Crystal & Case & Theory & Remark & Result \\
\hline
single platinum atom substituted into the palladium lattice 3.9 Å beneath the (100) face & - & BEEF-vdW on rescaled rev-vdW-DF2 geometries & the same calculation in rev-vdW-DF2 missed its lab check on pure metals & Pt_Pd defect formation energy with chemical potentials from solid Pt and solid Pd -0.07 eV \\
the gas-phase dissociative electron attachment e⁻ + SiH2ClI → SiH2Cl + I⁻ & - & PBE0-D3(BJ)//ωB97X-D3(BJ) & not checked against measurements & 0 K thermochemical limit for the reaction 0.17 eV \\
transition state for O diffusion into Al-terminated Al3Ti(110) & the most weakly bound atom of an adsorbed layer of 10.0 O atoms/nm² (7 per cell), with the others left on the surface, between its most stable site up to 2.15 Å deep and that 2.15 to 5 Å deep & rev-vdW-DF2 & the layer reconstructs the surface, and other reconstructions may be lower & maximum host-atom displacement induced by all O atoms in the cell 0.49 angstrom; substrate deformation energy per supercell caused by all its O atoms 1.64 eV \\
palladium–bismuth neutral-atom pair in isolation & lowest electronic state found, relative to the separated-atom limit & scalar-relativistic PBE0 & not checked against measurements & pair potential V(r) at r = 0.9 Å 511.8 eV; pair potential V(r) at r = 1 Å 325.1 eV; pair potential V(r) at r = 1.1 Å 211.1 eV \\
As in place of one Ru atom in the top plane of the Ru(0001) surface & - & BEEF-vdW on rescaled rev-vdW-DF2 geometries & the same calculation in rev-vdW-DF2 missed its lab check on pure metals & substitutional incorporation energy (As source: gaseous AsH3 minus 3/2 H2, Ru sink: crystalline Ru) -2.07 eV; E_seg (vs. equivalent site 4.2 Å deep, negative when this site is preferred) -2.14 eV \\
clean W(110) & reaction Mo(CO)6 → Mo(CO)5* + CO*, cell footprint 1.13 nm² & rev-vdW-DF2//r²SCAN+rVV10 & not checked against measurements & reaction energy from the separated reactants to the adsorbed products, with the surface annealed -5.41 eV \\
monolayer CuInP2S6 in the CuInP2S6-type structure & relaxed from a polar start, dipole pointing up & r²SCAN+rVV10 & not checked against measurements; another form is lower than the polar one & separation of the two outermost atomic planes 3.36 angstrom; perpendicular 2D polarization P_⊥ (positive from bottom to top) 4.290 pC/m; electrostatic potential offset of the upper vacuum from the lower vacuum 0.485 V \\
an isolated pair of neutral Mn and Co atoms & lowest electronic state found, relative to the separate atoms & scalar-relativistic CCSD(T) & not checked against measurements & pair potential V(r) at r = 0.25 Å 7366.4 eV; pair potential V(r) at r = 0.3 Å 4736.8 eV; pair potential V(r) at r = 0.35 Å 3217.4 eV; pair potential V(r) at r = 0.4 Å 2284.4 eV; pair potential V(r) at r = 0.45 Å 1600.0 eV; pair potential V(r) at r = 0.5 Å 1112.1 eV \\